Computed values

Compound, Space group, Theory, Net moment [μB/atom], measured
BiFeO3, R-3c, PBEsol+SOC, 0.76, "BiFeO3 (perovskite): saturation moment per atom 0.01 μB (in a saturating field, 5 K, weak ferromagnetism of canted antiferromagnet, epitaxial film, SQUID magnetometry)"
TbSF, #129, PBEsol+SOC, 1.98, -